1. CaSb₂Te₄ in R-3m: MPB, on r2SCAN+rVV10 with the gap of HSE06 minimum waveguide pitch (two guides, λ = 1550 nm) 675 nm
2. Cu₃TaSe₂S₂ in Cmm2: MPB, on r2SCAN with the gap of HSE06 minimum waveguide pitch (two guides, λ = 1550 nm) 1542 nm
3. InGeSe₃ in R-3: MPB, on r2SCAN with the gap of HSE06 minimum waveguide pitch (two guides, λ = 1550 nm) 1301 nm
4. Hg2Cd2ZnTe5 in C2: MPB, on r2SCAN with the gap of HSE06 minimum waveguide pitch (two guides, λ = 1550 nm) 1154 nm